- AgNiS<sub>2</sub> (P6<sub>3</sub>/mmc, No. 194): r2SCAN calculated E<sub>g</sub> 0.00 eV
- Nb5Se2 (I4/mmm): MS-B86bl DOS within ~0.2 eV of E<sub>F</sub> 0.773 states/eV per atom
- CdSn4Te5 (I4/m): optB86b-vdW DOS within ~0.2 eV of E<sub>F</sub> 0.129 states/eV per atom
- UIr2Ge2 (I4/mmm): PBEsol (remark: not the ground state) a-axis lattice constant 4.064 Å, cell parameter along the c axis 10.33 Å
- Sr<sub>3</sub>Mn<sub>2</sub>O<sub>7</sub> (I4/mmm, No. 139), Re<sub>Mn</sub>, substitution level 1/8: r2SCAN+rVV10 (remark: not the ground state; doubtful: it includes the strain energy of another functional's geometry) energy of substitution 0.30 eV
- Ba<sub>2</sub>Cd (I4/mmm, No. 139), Al<sub>Cd</sub>, substitution level 1/9: rev-vdW-DF2 DOS within ~0.4 eV of E<sub>F</sub> 0.958 states/eV per atom
- Cd<sub>3</sub>S<sub>2</sub>Te (Cm, No. 8), Va<sub>S</sub><sup>0</sup> (site 1 of 4), periodic cell with 36 atoms: HISS calculated largest spacing between adjacent energy levels near the Fermi level 2.191 eV, calculated ε(lowest unoccupied) − ε(highest occupied) 2.191 eV
- ordered Hg<sub>0.625</sub>Zn<sub>0.375</sub>Te (P1, No. 1): r2SCAN calculated ε(lowest unoccupied) − ε(highest occupied) 0.159 eV
- In<sub>2</sub>Ga<sub>2</sub>S<sub>3</sub>Te (Pm, No. 6), Te<sub>In</sub><sup>0</sup> (6-fold site), periodic cell with 32 atoms: HSE06 calculated largest spacing between adjacent energy levels near the Fermi level 0.674 eV, calculated ε(lowest unoccupied) − ε(highest occupied) 0.000 eV
- Ge2As2Te5 (P-3m1), Lu substituting for Te (next to 3 As), 5% Lu: HSE06 calculated largest spacing between adjacent energy levels near the Fermi level 0.305 eV, calculated ε(lowest unoccupied) − ε(highest occupied) 0.000 eV
- Sc<sub>2</sub>InAlN<sub>4</sub> (P4/mmm, No. 123): HSE06 a-axis lattice constant 3.147 Å, cell parameter along the c axis 8.879 Å, crystallographic density D<sub>x</sub> 5.433 g/cm³, average nearest-neighbour interatomic distance 2.101 Å, shortest nearest-neighbor distance 2.025 Å
- BaTlSb (10-10) (P6<sub>3</sub>mc, No. 186), 12.6 Å thin film: PBEsol γ<sub>surf</sub> 0.68 J m⁻²
- Ag<sub>3</sub>PSe<sub>4</sub> (Pmn2<sub>1</sub>, No. 31), Al<sub>Ag</sub> (site 2 of 2), substitution level 1/12: HSE06 calculated largest spacing between adjacent energy levels near the Fermi level 1.153 eV, calculated ε(lowest unoccupied) − ε(highest occupied) 1.153 eV
- ZnCr<sub>2</sub>Te<sub>4</sub> (Fd-3m, No. 227), Va<sub>Te</sub><sup>0</sup>, 28-atom supercell, elemental reference states: HSE06 (remark: doubtful: it includes the strain energy of another functional's geometry) formation energy E<sub>f</sub> 2.12 eV
- Co<sub>2</sub>Al (Cmmm, No. 65): MEAM (force field) (remark: doubtful: it relaxed to a cell whose proportions differ from the given one's by over 8%; without LO-TO splitting) ω<sub>max</sub>(Γ) 390 cm^-1
- ordered Sn<sub>0.5</sub>Si<sub>2.5</sub>N<sub>4</sub> (Pm, No. 6), In<sub>Si</sub> (site 5 of 5), substitution level 1/10: r2SCAN a-axis lattice constant 7.860 Å, lattice constant b 3.026 Å, cell parameter along the c axis 7.948 Å, average distance from the dopant site to its 4 nearest neighbors 2.064 Å, relative change in volume per atom 4.998 %
- half-Heusler TmPtSb: LDA calculated E<sub>g</sub> 0.00 eV
- ZnAlAsSe (R3m, No. 160): HSE06 atomic volume 22.9 Å³ per atom
- Ba2ZrTiO6 (Fm-3m), neutral Zr-on-Ba antisite, 30-atom cell: r2SCAN average outward relaxation of the first-neighbor shell around the defect -0.127 Å, maximum change in position of a host atom 1.002 Å
- Hf<sub>2</sub>TiNi (110) (P4/mmm, No. 123), 8.8 Å thin film: LDA WF 3.40 eV
- TaVRh<sub>6</sub> (P4/mmm, No. 123), H<sub>i</sub><sup>0</sup>, 32-atom supercell, elemental reference states: rMS-RPBEl (remark: doubtful: it includes the strain energy of another functional's geometry) formation energy E<sub>f</sub> 0.45 eV
- Hf<sub>3</sub>TiP<sub>5</sub> (Cm, No. 8): PBEsol atomic volume 18.3 Å³ per atom
- Ca<sub>2</sub>RhAgN (P4/mmm, No. 123), Cd<sub>Ca</sub>, substitution level 1/12: TM (remark: doubtful: it includes the strain energy of another functional's geometry) energy of substitution 1.81 eV
- C<sub>3</sub>NH<sub>5</sub>Br (P-1, No. 2): HSE06+D3 electron band mass 2.53 mₑ
- Pb<sub>3</sub>CdSnTe<sub>5</sub> (Cm, No. 8): PBEsol (remark: doubtful: it relaxed to a cell whose proportions differ from the given one's by over 8%) atomic volume 31.6 Å³ per atom
- LaYGa2O6 (R32): WC atomic volume 11.5 Å³ per atom
- Sc<sub>6</sub>NbO<sub>12</sub> (R-3, No. 148), Va<sub>Sc</sub><sup>0</sup>, 38-atom supercell, elemental reference states: PBEsol formation energy E<sub>f</sub> 11.74 eV
- MgZrNi2 (Amm2), (010) surface, 5.0 Å film: HSE06 (remark: doubtful: it includes the strain energy of another functional's geometry) γ<sub>surf</sub> 1.70 J m⁻²
- Rb4ICl7 (Amm2): r2SCAN atomic volume 38.0 Å³ per atom
- InGaSe2 (Pmma): HSE06+D3 a-axis lattice constant 16.87 Å, lattice constant b 3.892 Å, cell parameter along the c axis 6.772 Å, crystallographic density D<sub>x</sub> 5.116 g/cm³, average nearest-neighbour interatomic distance 2.511 Å, mean layer spacing 8.435 Å
- Zr3Ir2NiZnAl2 (Cm), Ti substituting for Zr (site 1 of 2), 1 in 9: r2SCAN+SOC DOS within ~0.4 eV of E<sub>F</sub> 0.540 states/eV per atom
- Rb4KI5 (I4/mmm): N12 harmonic mean of the directional hole effective masses 1.319 mₑ